DFT results

crystal	case	method	remark	result
In$_2$O$_3$ with an amorphous structure	O atom (bonded to 3 In; to 4 In without the defect; 3.11 Å from the defect) at interstitial H (charge -1; as a hydroxyl; nearest metals In at 2.5 Å, In at 2.6 Å, In at 2.8 Å, In at 2.9 Å and In at 3.3 Å)	LAK on r2SCAN geometries	such values missed their lab check; a learned potential made the glass; it may ionize in a larger cell; metals trap two of the electrons, and in HSE06 such forms are almost never as stable as charge +1	quadrupole coupling C_Q of ¹⁷O 2.98 MHz
bare Ir(111) surface	ordered monolayer of the phosphonic acid C6H6F9O3P (R-PO(OH)2 → RPO3H* + ½ H2, R = 1H,1H,2H,2H-perfluorohexyl), 3.14 molecules per nm², 2 per cell	rev-vdW-DF2	this kind of calculation missed its lab check; such changes were mostly too negative	change in work function on coating -0.35 eV